OFR2 run on RuSe2 (space group Pa-3) finished: calculated smallest direct gap = 0.61 eV